Computed values

| crystal | case | functional | remark | combined contribution of all barium atoms to the net spin magnetisation [electrons] | combined contribution of all hydrogen atoms to the net spin magnetisation [electrons] | combined contribution of all hafnium atoms to the net spin magnetisation [electrons] | combined contribution of all oxygen atoms to the net spin magnetisation [electrons] |
|---|---|---|---|---|---|---|---|
| monoclinic hafnium(IV) oxide | Ba–H defect pair (Ba<sub>Hf</sub>–H<sub>i</sub>), charge state 0, total spin 1/2, approximate point group C1 | DD-PBE0 on HSE06 geometries | this charge is never the stable one | 0.02 | 0.00 | -0.03 | 1.00 |